Simulation summary

When tetragonal ZnGa3 (I4/mmm) is calculated with PBEsol, the ab-plane ρ × λ is 5.668 10⁻¹⁶ Ω m² and the c-axis resistivity scaling figure of merit (ρ0λ) is 6.417 10⁻¹⁶ Ω m².

We ran HSE06 on trigonal CaAl2C2 (P-3m1) ((0001) plane strained biaxially by -3.6%) and found that its calculated bandgap energy is 1.58 eV.